crystal	symmetry	system	functional	remark	result	observed
A7 Sb	-	neutral B interstitial defect (B(i)), 32-atom supercell, elemental reference states	vdW-DF-C09	doubtful: it includes the strain energy of another functional's geometry	E_f 2.81 eV	-
Bi3SbTe6	Cm	sheet, 3 layers	PBE+D3(BJ)	doubtful	CBM depth below vacuum 4.47 eV	-
GeO4Sn	Cmmm	neutral antisite Ge on the Sn sublattice (Ge(Sn)), 24-atom host supercell	DFT (PBEsol)	-	mean radial shift ⟨Δr⟩ of the defect's first neighbours (negative if inward) -0.103 Å; maximum change in position of a host atom 0.133 Å	-
scandium indium nitride Sc2InN3	Immm	(010)-oriented surface, 9.2 Å thick	HSE06 hybrid DFT	-	computed VBM–CBM gap 2.38 eV	-
tantalum niobium nitride Ta5NbN6	Pm	neutral N-site vacancy (V(N)) (site 6 of 6), 24-atom host supercell	r2SCAN meta-GGA	-	electronic DOS in a window of about ±0.4 eV centered on the Fermi energy 0.213 states/eV per atom	-
intermetallic NiAl	P4/mmm	with -1% equibiaxial strain applied parallel to (001)	DFT (PBE)	-	electronic DOS in a window of about ±0.4 eV centered on the Fermi energy 0.440 states/eV per atom	-
Ge2NbO8Sc	I-4m2	-	MACE-MPA-0+D3(BJ) (machine-learned potential)	-	formation energy from the elements -2.45 eV atom⁻¹	-
SC16 AsGa	-	-	DFT-LDA	-	formation energy from the elements -0.20 eV atom⁻¹	AsGa (F-43m): formation enthalpy -71 kJ/mol, or -0.368 eV/atom (298 K)